DFT results

GGA-PBEsol run on diamond cubic Si (Fd-3m), Mn on Si's site, charge +1, 2 unpaired electrons (remark: from a small supercell, whose images affect the defect strongly) finished: distance between Mn and its 4 nearest Si neighbours = 2.36 angstrom